{"compound": "otherwise Cl-covered Si(001)-2×1", "system": "reaction Si(SiH3)4(g) → Si(SiH3)3* + SiH3* (dissociative adsorption) at the two atoms of one dimer (bare Si and bare Si), 2.36 nm² cell", "method": "r2SCAN+rVV10", "zero-point energy correction to the activation barrier from the adsorbed state [eV]": -0.07, "ZPE contribution to the barrier height measured from the separated reactants [eV]": -0.05, "change in zero-point energy upon adsorption, before any reaction [eV]": 0.03, "zero-point correction to the reaction energy (from the separated reactants to the product) [eV]": 0.05}
{"compound": "α-cristobalite SiO₂ cut along the (101) plane and hydroxylated to 4.9 Q³ Si–OH groups per nm²", "system": "etch step (*O)3TiF + H2O(g) → (*O)2TiF(OH)···*OH (H2O adding across the Ti-O back bond; Ti in place of the reacting Si atom), 1.63 nm² surface cell", "method": "r2SCAN+rVV10", "ZPE correction to the activation energy from the adsorbed state [eV]": -0.14, "zero-point vibrational energy (ZPVE) contribution to the transition state energy relative to isolated reactants [eV]": -0.02, "ΔE_ZPE of adsorption into the pre-reaction state [eV]": 0.12, "ZPE correction to the reaction energy (separated reactants → product) [eV]": 0.08}